Task: estimate the PBEsol result for Y2Cr2In in No. 65.
Answer: compression modulus 79 GPa

Task: estimate the PBEsol result for YBiO3 in P3m1 (1 + 1 superlattice).
Answer: compression modulus 133 GPa

Q: What does MACE-MPA-0 (machine-learned potential) give for MgCu2SnSe4 in No. 111?
A: The compression modulus is 51 GPa.

Task: estimate the PBEsol result for 2H-GaAs.
Answer: compression modulus 70 GPa
As measured, GaAs (cubic, F-43m) has a bulk modulus of 75 GPa.